Calculated properties

DyZnPO [R-3m, No. 166] / DFT-r2SCAN / specific heat at constant volume at 298 K: 0.318 kJ/(kg K)
BaCa2F6 [C2/m] / DFT-HSE06 / ion-clamped dielectric constant: 1.92 / optical index n: 1.39 / double refraction: 0.020 / sub-gap reflectivity R: 0.026 / clamped-ion polarisability: 9.72 Å³ per formula unit